formula & space group & case & method & remark & result \\
\hline
trigonal Al$_{10}$MoW & P312 & uniaxial strain ∥ [1$\bar{1}$00]: +1.5% & DFT-r2SCAN & - & mean density of states in a window of roughly ±0.4 eV centred on E$_{F}$ 0.170 states/eV per atom; strain energy 2.482 meV/atom; σ$_{uniaxial}$ (tensile > 0) 3.468 GPa \\
PbRuO4 & Cmmm & at 12 GPa & DFT-PBE & - & mean density of states in a window of roughly ±0.4 eV centred on E$_{F}$ 0.334 states/eV per atom; maximum spin magnetic moment on a single atom 1.312 μ_B \\
orthorhombic Al$_{7}$PtTi$_{4}$ & Pmmm & - & DFT-r2SCAN & - & mean density of states in a window of roughly ±0.4 eV centred on E$_{F}$ 0.511 states/eV per atom \\
trigonal C$_{2}$GaV & P3m1 & (0001) biaxial strain, ε = -1% & DFT-r2SCAN & doubtful: the average over energy may be far from the value at the Fermi level itself, and can even change the other way & mean density of states in a window of roughly ±0.4 eV centred on E$_{F}$ 0.308 states/eV per atom \\